Computed values

OsAl in Pm-3m, Ar trapped at a vacancy of Os
functional: DFT-r2SCAN
remark: not checked against measurements; the small cell strains the interstitial, raising its energy
log10 of the vacancy concentration per host atom required to trap 50% of the Ar at 100 °C: -88.5
log10 of the vacancy concentration per host atom required to trap 50% of the Ar at 400 °C: -49.0
log10 of the vacancy concentration per host atom required to trap 50% of the Ar at 800 °C: -30.7

α-quartz GeO2 in P3_121, #152, pair made of germanium-site yttrium and germanium-site aluminum, ground-state structure at each charge state q
functional: HSEsol
remark: not checked against measurements
lowest eigenvalue of the elastic dipole tensor in charge state 0 (positive for lattice expansion): -11.6 eV
median of the three elastic dipole tensor eigenvalues for the defect with charge 0 (positive when the crystal tends to expand): 7.0 eV
maximum eigenvalue of the elastic dipole tensor P_ij for q = 0 (positive = expansive): 11.3 eV

diamond cubic Si in Fd-3m, #227, pair made of a substitutional selenium atom and a substitutional arsenic atom, 0 charge state, S = 1/2, near-C3v symmetry
functional: r²SCAN on HSE06 geometries
remark: probably depends on the cell's size
N↑ − N↓ summed over all As atoms: 0.01 electrons
N↑ − N↓ summed over all Se atoms: 0.02 electrons
N↑ − N↓ summed over all Si atoms: 0.98 electrons

Ge–Si oxidation reaction between HO2⁻ and the Ge(OH)2F–SiH3 molecular cluster model of SiGe in aqueous solution, 3 additional explicit water molecules, 1 M etchant, stepwise oxidation
functional: ωB97M-V/SMD//B3LYP-D4
remark: this method missed its lab check
Gibbs energy of the second transition state relative to the separated reactants (Si-O forms and Ge-O breaks, 25 °C): 11.9 kJ/mol
Gibbs energy of intermediate II relative to the separated reactants, prior to bond cleavage, 25 °C: -12.0 kJ mol⁻¹
Gibbs energy of the third transition state relative to the separated reactants (Ge-O forms, Ge-Si breaks, O-O breaks and H transfer, 25 °C): -1.5 kJ/mol

reaction Ru(acac)2* → Ru(acac)* + acac* on Al-terminated RuAl(100) precovered with 7.4 Al per nm², 1.61 nm² cell, acac: acetylacetonate
functional: r²SCAN+rVV10//rev-vdW-DF2
remark: the same calculation in rev-vdW-DF2 missed its lab check on clean surfaces' barriers
reaction barrier measured from the adsorbed reactant: 0.45 eV

β-Ga2O3, pair made of a missing oxygen atom and gallium-site indium, charge +1, spin 1/2, on the Ga site with 4 O at a mean 1.84 Å and the O site with 3 Ga at a mean 1.91 Å, about Cs symmetry, nucleus: O with 4 Ga at 1.92 to 2.08 Å, 3.99 Å from the atom with the most spin
functional: r²SCAN on HSE06 geometries
remark: this charge is never the stable one; the sign means little, as η is near 1
¹⁷O quadrupole coupling constant: -2.40 MHz

orthorhombic Sb2Se3 in Pnma, #62, tungsten interstitial defect
functional: DD-RSH-CAM
remark: the guest may have taken a host atom's site
nearest-neighbour W–Se distance, charge state +2: 2.42 Å

hafnium zirconium oxide (HfZrO4) in Pc, #7, hafnium-site tantalum, total magnetic moment 1 μB for q = 0 and 2 μB for q = -1
functional: DD-r²SCAN
remark: the host also self-traps holes; such values missed their lab check
vertical emission energy for radiative hole capture at charge state -1: 4.52 eV
vertical valence-band-to-defect transition energy, initial charge 0: 6.21 eV

substitutional carbon defect (C_Si) near the SiO2-on-SiC interface (4H polytype, (11-20) plane), site 0.9 Å into 4H-SiC from slab interface 1
functional: HISS
remark: one site in one model; shallow levels aren't counted
favoured charge state with the Fermi energy at the 4H-SiC VBM: 1 e
q(E_F = E_C), 4H-SiC: -1 e

Pt diffusion along the coincidence interface of Cu(111) with N-terminated WC-type TaN(0001), lattices matched 4:3 by surface cells, in-plane rotation 30°, TaN lattice strained to fit by -0.6% and -0.6%
functional: DFT-PBEsol
remark: the same calculation in r2SCAN missed its lab check; an idealized interface
energy of Pt in the substitutional position above its ground-state configuration there: 0.00 eV
relative stability of the Pt_Cu–V_Cu pair (energy above the most stable Pt state there): 0.48 eV

zincblende InP, diffusion of the Y_In-V_In complex, path: the lowest for long-range travel, charge -3
functional: DFT-PBEsol
barrier height for migration: 1.57 eV

an extra Ar atom in amorphous Ru50Ta50, in one cell, at the highest saddle of the easiest endless path, with nearby atoms Ru 2.32, Ta 2.34, Ru 2.39, Ta 2.70 Å away, without zero-point energy
functional: DFT-r2SCAN
remark: not checked against measurements; a most stable site has a host atom moved to another place, and a lower one may have been missed; for H in metallic glasses such barriers are mostly above the measured ones; a learned potential made the glass
diffusivity activation energy (E_a): 2.60 eV